Computed values

According to r2SCAN+rVV10, La8Sn3Te4S (No. 166) has an absorption of a small sphere in water (400 to 700 nm) of 16 μm²/μm³ and an absorption of a small sphere in water (700 to 1350 nm) of 6.9 μm²/μm³.